Within HSE06, a Ca2Pd6Sb3(10-10) slab (P-62m) (thickness t = 13.2 Å) is found to have a DOS near EF (about ±0.2 eV) of 0.293 states/eV per atom.
Within r2SCAN+SOC, a Zr6N5(110) slab (C2/m) (thickness t = 9.3 Å) (remark: doubtful: it includes the strain energy of another functional's geometry) is found to have a γ_surf of 2.33 J/m^2.